{"formula": "orthorhombic Sn2Si5Ge7", "sg": "Imm2, No. 44", "case": "Imm2 chemical order, 29% hetero-pairs", "xc": "PBEsol", "formation energy from the elements [eV per atom]": 0.05}
{"formula": "Hf2ZrGeO8", "sg": "C222", "xc": "MACE-MPA-0 (machine-learned potential)", "formation energy from the elements [eV per atom]": -3.13}